DFT results

cinnabar-type HgSe (P3_221), Ge_Hg, 1 of 12 replaced; rVV10; ΔE_sub 0.2 eV
AgInSe2 (R-3m), Ni_Ag, 1 of 7 replaced; HSE06 hybrid DFT (remark: doubtful: it includes the strain energy of another functional's geometry); ΔE_sub -0.5 eV
NaLaTl2I6 (R3), Cd_Na, 1 of 4 replaced; HSE06 hybrid DFT (remark: doubtful: a missing or small moment may come from starting with too little spin, or none); ΔE_sub 2.8 eV
orthorhombic LaScO3 (Pnma), S_O (4-fold site), 1 of 24 replaced; HSE06 hybrid DFT; ΔE_sub 3.8 eV
PtSSe, I_Se in a sheet, 1 of 12 replaced; r2SCAN+SOC (remark: doubtful: it includes the strain energy of another functional's geometry); ΔE_sub 1.3 eV
Cu2CdSnS3Se (Cm), Al substituting for Sn, 1 in 4; OFR2 (remark: doubtful: it includes the strain energy of another functional's geometry); ΔE_sub -1.5 eV
chalcostibite CuSbS2, Ti_Cu, 1 of 8 replaced; r2SCAN+rVV10 (remark: doubtful: it includes the strain energy of another functional's geometry); ΔE_sub -0.6 eV
Gd2Ni12As7 (P-6), Ba_Gd (18-fold site), 1 of 4 replaced; SevenNet-0 (machine-learned potential); ΔE_sub 2.0 eV
Co2WSi3 (P-4m2), Nb_W, 1 of 4 replaced; WC (remark: doubtful: it includes the strain energy of another functional's geometry); ΔE_sub -0.6 eV
RbCuC2 (P4_2/mmc), Ba_Rb, 1 of 8 replaced; N12 (remark: doubtful: it includes the strain energy of another functional's geometry); ΔE_sub -0.4 eV
Si2CN4 (Pc), vanadium substitutional on Si, 1 of 8 replaced; r2SCAN meta-GGA; ΔE_sub 1.5 eV
Zr4ZnN3 (P6_3/mmc), Ni_Zn, 1 of 6 replaced; HSE06 hybrid DFT; ΔE_sub 1.0 eV
Pb4Sn3S6Se (Cm), Cd substituting for Pb (site 1 of 4), 1 in 12; r2SCAN+rVV10; ΔE_sub 0.0 eV
orthorhombic perovskite LaGaO3, Ca_La, 1 of 8 replaced; WC (remark: doubtful: it includes the strain energy of another functional's geometry); ΔE_sub 3.6 eV
In6N3PAs2 (P3m1), Zn_In (site 1 of 6), 1 of 18 replaced; r2SCAN+D4; ΔE_sub -0.1 eV
delta′-NbN (P6_3/mmc), Ti_Nb, 1 of 18 replaced; HSE06 hybrid DFT (remark: doubtful: it includes the strain energy of another functional's geometry); ΔE_sub -0.9 eV